## reduced-density amorphous InGaZnO<sub>4</sub> (ρ = 5.24 g cm⁻³), O atom (bonded to 1 In and 3 Zn at 1.88 to 2.17 Å), pristine, quenched model 1
r²SCAN with semicore states results
remark: such values missed their lab check; a learned potential made the glass
quadrupole coupling C_Q of ¹⁷O: 1.40 MHz